Computed values

formula  symmetry  functional  nearest-neighbour N–N distance [Å]  Ni–Se nearest-neighbor distance [Å]
NiN2Se2  C2/m  r²SCAN+rVV10  1.09  2.37